First-principles data

CaMg6Al in Amm2 by DFT-r2SCAN → interband ε_2 at 3 eV 4.6, interband ε_2 at 5 eV 1.5
ThCe2Ba3As6 in C2/m by r2SCAN+rVV10 → ⟨V_Bader⟩(Ba) 28.5 Å³, ⟨V_Bader⟩(Ce) 21.2 Å³, ⟨V_Bader⟩(Th) 23.9 Å³, ⟨V_Bader⟩(As) 36.8 Å³
Hf6BSb2 in P-62m by DFT-r2SCAN → nearest-neighbour bond length d(Hf–B) 2.52 Å, nearest-neighbour bond length d(Hf–Sb) 2.94 Å
ordered YGa1.5Al0.5 in Fmmm by DFT-r2SCAN → computed band-gap energy 0.00 eV
Ga4AuPdSc2 in Amm2 by DFT-r2SCAN → modulus of rigidity (G) 59.5 GPa, Young's modulus E 152 GPa, Poisson's ratio 0.28, theoretical density 8.15 g/cm3, K 116 GPa, universal anisotropy index A^U 0.43
LaClF2 in Cmcm by DFT-r2SCAN → density-of-states mass of conduction electrons 22 m_e, N_c at 300 K 2.6e+21 per cm³, splitting between the lowest and second-lowest conduction bands 0.00 eV, effective mass of holes 3.0 m_e, density-of-states mass m_d* for holes 10 m_e, valence-band effective DOS at 300 K 7.9e+20 per cm³
FeSO3 in R-3 by r2SCAN+U → ab-plane hole mass 48 m_e, c-axis hole mass m_h,c 19 m_e
TiGaSr2O6 in Fm-3m by DFT-r2SCAN → V_zz(Sr) 0.00 ×10²¹ V/m², V_zz(Ga) 0.00 ×10²¹ V/m², V_zz(Ti) 0.00 ×10²¹ V/m², V_zz(O) 1.69 ×10²¹ V/m², asymmetry parameter η of the O EFG tensor 0.00, magnitude of the O quadrupole coupling constant 1.05 MHz
InPbSeI in R3m by r2SCAN+rVV10 → Pb 6s orbital occupancy per atom 2.0, occupied Pb 6s band centre relative to the VBM -8.15 eV, Pb 6p orbital occupancy per atom 1.6, In 5s orbital occupancy per atom 1.9, occupied In 5s band centre relative to the VBM -3.80 eV, In 5p orbital occupancy per atom 1.0
Y2W2O9 in P-1 by DFT-r2SCAN → hole effective mass at 16° from the b axis 2.8 m_e, hole eff. mass (17° from bc-plane normal) 13 m_e
Ag3YF6 in R-3c by r2SCAN shifted to the HSE06 gap → n_∞ 1.65, electronic dielectric constant 2.72, index of refraction at 589 nm 1.67, long-wavelength refractive-index anisotropy 0.047, birefringence Δn at 589 nm 0.053, Abbe value 38
Pd8Al21 in I41/a by DFT-r2SCAN → ⟨V_Bader⟩(Pd) 31.0 Å³, ⟨V_Bader⟩(Al) 9.6 Å³